Computed values

dissociation of adsorbed NO into adsorbed N and O on Rh(100); rev-vdW-DF2; N-O distance in the transition state (breaking bond) 1.74 Å; magnitude of the transition state's imaginary frequency (rigid slab) 443 cm-1; net Bader charge on the adsorbate in the transition state -0.99 e; zero-point correction to the forward barrier -0.05 eV